Simulation summary

At the RPBE level, the (010) surface of η2-CuAl (C2/m) shows an E_vac − E_F of 4.52 eV.
At the r2SCAN+rVV10 level, Cd8 Hg2 Mg1 Re1 S12 (P1) shows an average volume per atom of 24.6 Å^3/atom.
At the DFT-r2SCAN level, the (111) surface of YPd2Sn (Fm-3m) shows an E_vac − E_F of 4.48 eV.
According to r2SCAN+U+rVV10, Cs2 Cu3 O4 (C2/m) has a formation energy from the elements of -1.03 eV atom⁻¹.
At the r2SCAN+U level, Cr8 O21 (P-1) shows an average volume per atom of 14.0 Å^3/atom.
At the r2SCAN+rVV10 level, B2 La3 N3 Ni2 (I4/mmm) shows an E_surf for the lowest-energy termination of the most easily formed face of 1.07 J/m².
According to HSEsol, In1 Mg11 S4 Se8 (P1) (nonmagnetic calculation) has an average volume per atom of 25.0 Å^3/atom.
According to G0W0 with spin-orbit coupling, β-NaFeO2-type zinc germanium nitride has a calculated E_g of 3.45 eV. When it is measured, the band gap is 3.4 eV (photoluminescence).
At the DFT-r2SCAN level, Ga12 Pd1 Y4 (Im-3m) shows a K_0 of 86 GPa.
At the DFT-PBEsol level, ordered Ta0.5Nb0.5Re (Fm-3m) shows a modulus of rigidity of 148 GPa and a Young modulus of 379 GPa.
At the B3LYP level, Ge11 O48 Sn12 Te1 (P-1) shows an average volume per atom of 11.1 Å^3/atom.
At the DFT-r2SCAN level, Be4 Mg3 Te7 (P21) (anion: Te) shows a hydrolysis energy (forming H2Te) of -1.84 eV per H₂O.
At the r2SCAN+rVV10 level, the (133) face of ordered Cs1.5Na0.5Cd2Te3 (F222) shows a surface energy γ of 0.30 J/m².
According to DFT-r2SCAN, LiMg7Sn3VO16 (P2) has an average volume per atom of 11.2 Å^3/atom.
At the DFT-r2SCAN level, the (100) face of Ag3 Al1 O4 (P-43n) (slab: large) shows a F adsorption energy (r2SCAN) of 0.58 eV.
According to DD-RSH-CAM with spin-orbit coupling, M'-yttrium tantalate has a calculated minimum direct energy gap less the fundamental gap with the dielectric-dependent range-separated hybrid DD-RSH-CAM of 0.45 eV.
At the BEEF-vdW level, Cu2InBSe4 (I-4) (compare: mixture) shows a DFT formation energy E_form (BEEF-vdW) of -0.238 eV atom⁻¹, a Bayesian error estimate for the energy of formation (BEEF-vdW) of 0.059 eV atom⁻¹, an ensemble spread of the energy of decomposition into competing phases of 11 meV atom⁻¹ and a fraction of the ensemble in which it is lower in energy than the mixture of competing phases of 0.00 %.
At the DFT-r2SCAN level, the (11-20) face of Co1 Mo3 Ti4 (R-3m) shows a surface energy γ of 2.30 J/m².
At the DFT-r2SCAN level, the (01-12) face of Ga2 O5 Zn2 (R3m) (remark: may be polar) shows a surface energy γ of 1.20 J/m².
At the DFT-r2SCAN level, scheelite-type sodium bismuth tungstate (I-4) shows a magnetic moment per atom of 0.00 μB/atom.
At the DFT-r2SCAN level, the (001) face of Bi1 Hf2 (C2/m) shows an E_vac − E_F of 3.99 eV.
According to DFT-HSE06, barium aluminum tantalate (P63mc) has an average volume per atom of 13.5 Å^3/atom.
At the DFT-r2SCAN level, SrYPd6 (P4/mmm) shows a magnetic moment per atom of 0.00 μB/atom.
At the DFT-r2SCAN level, the (001) surface of YHf2Au7 (P4/mmm) shows an E_vac − E_F of 4.51 eV.
At the DFT-r2SCAN level, Mo2 O12 V3 (Pbcn) shows a magnetic moment per atom of 0.18 μB/atom.
At the r2SCAN+rVV10 level, SnH6C2P2O6 (P63) shows an average volume per atom of 12.3 Å^3/atom.
At the DFT-r2SCAN level, Zr30Ag5In12Ga (I422) shows a crystallographic density D_x of 7.39 g cm⁻³, an energy relative to the most stable decomposition products of 42 meV atom⁻¹, a cohesive energy of 4.79 eV atom⁻¹ and a DOS at the Fermi level of 0.65 per eV per atom.
At the DFT-PBEsol level, Ac6 Ba1 Sb4 Se1 Te2 (I4/mmm) shows a formation energy from the elements of -1.43 eV atom⁻¹.
According to r2SCAN+rVV10, As24 La29 Se3 Te4 (C2/m) has an average volume per atom of 31.0 Å^3/atom.
At the DFT-r2SCAN level, C1 Cu1 Pa1 (P42/mmc) (nonmagnetic calculation) shows an average volume per atom of 15.5 Å^3/atom.
According to DFT-PBEsol, the (111) face of La4 Mg1 Ni1 (F-43m) (nonmagnetic calculation) has a surface energy γ of 0.90 J/m².
At the r2SCAN+rVV10 level, the (01-18) surface of Mg3ZnO4 (R-3m) shows a surface energy γ of 1.21 J/m².